Simulation summary

Q: What does PET-OMat-S (machine-learned potential) give for W₂CoNi₂Si₄ (tungsten cobalt nickel silicide) (space group #156)?
A: The lowest optical phonon frequency at Γ (imaginary shown as negative) is 95.38 cm-1.

Q: What does rev-vdW-DF2 give for HfZrVS₆ (hafnium zirconium vanadium sulfide) (space group #156) (+4.5% shear strain between [11-20] and [1-100])?
A: The maximum site-projected spin moment is 1.097 μ_B, the strain energy per atom is 4.596 meV/atom and the shear stress component is 2.164 GPa.